Calculated properties

RbRh2Sb2 (I4/mmm), (001) surface / r²SCAN+rVV10 / work function φ 1.43 eV
Mg7Cd8SnSi16P32 (P2), ISPIN = 1 / r²SCANh / density 3.24 g cm⁻³
Rh2(TeO3)3 (Pnma) / r²SCAN / E_form -0.95 eV atom⁻¹
Cs2Zn3S4 (Ibam), P at the S position (PS) / the study of a defect (r²SCAN, against HSE06's band edges) / E_form (mid-gap Fermi level, growth conditions favoring the defect) 0.75 eV
Li5CoN3 (C222_1) / r²SCAN / largest atomic magnetic moment 2.50 Bohr magnetons / μ_0M 0.00 T / energetic preference for ferromagnetism over the lowest-lying alternative ordering -292 meV per magnetic atom
Ni4Al2Ti9O25 (P2_1) / r²SCAN+U / density 4.18 g cm⁻³ / ΔE vs. competing phases 37 meV/atom
Sc2CuSi2 (P4/mbm), (301) surface / r²SCAN / surface energy γ 1.53 J/m2
ZnBe3Te4 (P3m1) / r²SCAN+rVV10 / density 5.25 g cm⁻³ / ΔE vs. competing phases 29 meV/atom / cohesive energy per atom 3.37 eV atom⁻¹
BaWO4 (P21/c) / HSE06 / theoretical direct band gap 5.31 eV / theoretical band gap in the presence of spin-orbit coupling 5.29 eV / density 7.00 g cm⁻³ / ΔE vs. competing phases 53 meV/atom [experiment: BaWO4 (tetragonal, I41/a): density 6.4 g/cm³]
CsC7Bi3 (Pc) / r²SCAN+rVV10 / density 5.96 g cm⁻³ / ΔE vs. competing phases 44 meV/atom / cohesive energy per atom 5.73 eV atom⁻¹ / DOS at E_F 0.19 per eV per atom
MgCdBe2S4 (Pc) / r²SCAN+rVV10 / average volume per atom 18.5 Å^3/atom
LiNi3O4 (Pm-3m) / r²SCAN / total magnetic moment per atom 0.00 μB/atom